[GGA-PBEsol] In3Ga2AlN6 in P3m1: a-axis lattice constant = 3.338 Å, cell length c = 16.45 Å
[PBE+D3(BJ)] Pb2SnBr2I4 in P3m1, no. 156, chlorine at the bromine position (next to 3 Pb), 1 out of 8: a-axis lattice constant = 4.484 Å, cell length c = 20.12 Å, mean dopant–neighbour distance over the 3 closest atoms = 2.926 Å, change in average atomic volume = -0.463 %